Within r2SCAN, KNdZnTe3 (No. 63) is found to have an atomic volume of 35.0 Å³ per atom. Within r2SCAN, Sr3Ga2O6 (No. 139) is found to have a frequency of the lowest Γ-point optical mode of 85 cm-1. ThPt3B (No. 99) was studied in r2SCAN, where its formation energy from the elements equals -1.00 eV per atom. Within HSE06, Na2AuSb (No. 63) is found to have a computed E_gap of 0.67 eV. Al4Se3S (P63mc) was studied in r2SCAN+rVV10, where its atomic volume equals 24.2 Å³ per atom. V(PO4)F (C2/c) was studied in HSE06, where its computed E_gap equals 2.86 eV. Within r2SCAN+rVV10, MgCd2Se3 (No. 36) is found to have an atomic volume of 27.6 Å³ per atom. the (211) double perovskite Ba2ScTaO6 surface (No. 225) was studied in r2SCAN, where its specific surface energy equals 1.46 J/m2.